C4Si (R3m, No. 160) (-2.4% uniaxial strain along [0001]) was studied in MEAM (force field), where its strain-induced change in total energy equals 7.893 meV/atom and its σ_uniaxial (tensile > 0) equals -15.49 GPa. SnSi5N8 (Pm, No. 6) (+4.5% shear strain between [010] and [001]) was studied in PET-OMat-S (machine-learned potential), where its strain-induced change in total energy equals 6.500 meV/atom and its τ_shear equals 3.938 GPa. Within MEAM (force field), NiCo4Fe5 (P4/m, No. 83) (+1.5% shear strain between [100] and [001]) is found to have a strain-induced change in total energy of 1.250 meV/atom and a τ_shear of 2.295 GPa. MgHfN2 (P3m1) (-0.5% biaxial strain in the (11-20) plane) was studied in PBEsol, where its strain-induced change in total energy equals 0.728 meV/atom and its mean in-plane stress σ_∥ (positive = tensile) equals -1.910 GPa.